First-principles data

Compound; Symmetry; Method; Result
GaPHI; P3m1, trigonal; r2SCAN+rVV10; bulk modulus B0 31 GPa
MnNdB4(011) surface; Pbam, orthorhombic; r2SCAN meta-GGA; surface energy per unit area 2.3 J/m^2
GaZnMg2; I4/mcm, tetragonal; r2SCAN meta-GGA; volume per atom 18 Å³ per atom
Ag3PSe4; Pmn21, orthorhombic; HSE06 hybrid DFT; calculated bandgap 1.3 eV
Mn2Si; P63/mmc, hexagonal; r2SCAN meta-GGA; calculated bandgap 0.0 eV
PtRh3Y4SbTe3(11-23) surface; R3m, rhombohedral; r2SCAN+rVV10; surface energy per unit area 1.4 J/m^2
Zr2Ge; I4/mcm, tetragonal; DFT (PBEsol); bulk modulus B0 130 GPa
Ga4SiAs4; P31m, trigonal; r2SCAN meta-GGA; E_form -0.4 eV per atom